rutile TiO2 (P42/mnm), Al on Ti's site next to a vacancy of O, charge +2, spin 1/2, about C1 symmetry, nucleus: O with 3 Ti at 1.89 to 2.01 Å, 2.8 Å from the atom with the most spin, mean of 2 alike
functional: HSE06
oxygen-17 hyperfine interaction tensor eigenvalue closest to zero: -0.76 MHz
¹⁷O A-tensor eigenvalue of intermediate magnitude: -0.98 MHz
¹⁷O HFC principal value Aii (greatest in magnitude): -10.8 MHz
A_iso^core(¹⁷O): 2.59 MHz

α-quartz SiO2 (P3221), Re on Si's site, charge -1, spin 2, about C2 symmetry, nucleus: O with 2 Si at 1.62 to 1.63 Å, 4.28 Å from the atom with the most spin, mean of 2 alike
functional: HSE06
remark: the ground state is unsure
oxygen-17 hyperfine interaction tensor eigenvalue closest to zero: -0.34 MHz
¹⁷O A-tensor eigenvalue of intermediate magnitude: -0.42 MHz
¹⁷O HFC principal value Aii (greatest in magnitude): -1.33 MHz
A_iso^core(¹⁷O): 0.17 MHz

corundum (aluminum(III) oxide), v_{O}–H_{i} center, charge 0, spin 1/2, about C1 symmetry, nucleus: O with 4 Al at 1.82 to 2.00 Å, 4.52 Å from the atom with the most spin
functional: HSE06
remark: this charge is never the stable one
oxygen-17 hyperfine interaction tensor eigenvalue closest to zero: -39.0 MHz
¹⁷O A-tensor eigenvalue of intermediate magnitude: -39.1 MHz
¹⁷O HFC principal value Aii (greatest in magnitude): -51.6 MHz
A_iso^core(¹⁷O): 2.62 MHz

indium gallium zinc oxide (No. 10), Zn_{In}, Ga and Zn ordered in rows, charge 0, spin 1/2, on the In site with 6 O at a mean 2.19 Å, about C2h symmetry, nucleus: O with 2 Zn at 2.00 to 2.04 Å and 2 In at 2.18 Å, with the most spin, mean of 4 alike
functional: HSE06
oxygen-17 hyperfine interaction tensor eigenvalue closest to zero: 8.01 MHz
¹⁷O A-tensor eigenvalue of intermediate magnitude: 8.25 MHz
¹⁷O HFC principal value Aii (greatest in magnitude): -87.2 MHz
A_iso^core(¹⁷O): 27.7 MHz

sinoite (disilicon dinitride oxide), Al_{Si}, charge 0, spin 1/2, about C1 symmetry, nucleus: O with 1 Si at 1.59 Å and 1 Al at 1.69 Å, 2.88 Å from the atom with the most spin
functional: HSE06
oxygen-17 hyperfine interaction tensor eigenvalue closest to zero: 2.98 MHz
¹⁷O A-tensor eigenvalue of intermediate magnitude: 3.13 MHz
¹⁷O HFC principal value Aii (greatest in magnitude): -5.43 MHz
A_iso^core(¹⁷O): 2.23 MHz

hexagonal lanthanum sesquioxide (No. 164), v_{La}, charge 0, spin 1/2, about C1 symmetry, nucleus: O with 1 O at 1.33 Å and 5 La at 2.78 to 2.91 Å, 1.33 Å from the atom with the most spin
functional: HSE06
remark: a lower, rearranged state exists; the state is in doubt
oxygen-17 hyperfine interaction tensor eigenvalue closest to zero: 32.3 MHz
¹⁷O A-tensor eigenvalue of intermediate magnitude: 36.9 MHz
¹⁷O HFC principal value Aii (greatest in magnitude): -169 MHz
A_iso^core(¹⁷O): 55.1 MHz

m-hafnium(IV) oxide, v_{Hf}–v_{O} center, charge -1, spin 1/2, on the O site with 3 Hf at a mean 2.08 Å, about C1 symmetry, nucleus: O with 2 Hf at 1.93 to 1.98 Å, 2.79 Å from the atom with the most spin
functional: HSE06
remark: this charge is never the stable one
oxygen-17 hyperfine interaction tensor eigenvalue closest to zero: -4.10 MHz
¹⁷O A-tensor eigenvalue of intermediate magnitude: -4.31 MHz
¹⁷O HFC principal value Aii (greatest in magnitude): -20.9 MHz
A_iso^core(¹⁷O): 4.42 MHz

monoclinic ZrO2 (P21/c), Ti on Zr's site, charge +1, spin 1/2, about C1 symmetry, nucleus: O with 3 Zr at 2.16 to 2.24 Å and 1 Ti at 2.29 Å, 2.85 Å from the atom with the most spin
functional: HSE06
remark: a lower, rearranged state exists
oxygen-17 hyperfine interaction tensor eigenvalue closest to zero: -0.47 MHz
¹⁷O A-tensor eigenvalue of intermediate magnitude: -0.48 MHz
¹⁷O HFC principal value Aii (greatest in magnitude): -10.3 MHz
A_iso^core(¹⁷O): 2.52 MHz

wurtzite zinc monoxide, Co_{Zn}, charge 0, spin 3/2, about C3v symmetry, nucleus: O with 3 Zn at 1.97 Å and 1 Co at 1.99 Å, 1.99 Å from the atom with the most spin, mean of 4 alike
functional: HSE06
oxygen-17 hyperfine interaction tensor eigenvalue closest to zero: -9.82 MHz
¹⁷O A-tensor eigenvalue of intermediate magnitude: -10.1 MHz
¹⁷O HFC principal value Aii (greatest in magnitude): -16.7 MHz
A_iso^core(¹⁷O): 2.34 MHz

HfZrO4 (Pc), Ti on Hf's site, polar orthorhombic phase, Hf and Zr in alternate (001) planes, charge -1, spin 1/2, about C1 symmetry, nucleus: O with 1 Ti at 2.03 Å and 2 Zr at 2.03 to 2.15 Å, 2.03 Å from the atom with the most spin
functional: HSE06
oxygen-17 hyperfine interaction tensor eigenvalue closest to zero: 1.98 MHz
¹⁷O A-tensor eigenvalue of intermediate magnitude: 3.79 MHz
¹⁷O HFC principal value Aii (greatest in magnitude): 4.13 MHz
A_iso^core(¹⁷O): -1.38 MHz

α-quartz germanium(IV) oxide (No. 152), N_{O}, charge 0, spin 1/2, about C1 symmetry, nucleus: O with 2 Ge at 1.74 to 1.75 Å, 2.84 Å from the atom with the most spin
functional: HSE06
oxygen-17 hyperfine interaction tensor eigenvalue closest to zero: 1.98 MHz
¹⁷O A-tensor eigenvalue of intermediate magnitude: 2.42 MHz
¹⁷O HFC principal value Aii (greatest in magnitude): -5.39 MHz
A_iso^core(¹⁷O): 1.65 MHz

beta-gallium sesquioxide (No. 12), Ga_{i}, charge +2, spin 1/2, about Cs symmetry, nucleus: O with 3 Ga at 1.80 to 1.92 Å, 5.07 Å from the atom with the most spin, mean of 2 alike
functional: HSE06
remark: this charge is never the stable one
oxygen-17 hyperfine interaction tensor eigenvalue closest to zero: -3.48 MHz
¹⁷O A-tensor eigenvalue of intermediate magnitude: -3.51 MHz
¹⁷O HFC principal value Aii (greatest in magnitude): -4.76 MHz
A_iso^core(¹⁷O): 0.19 MHz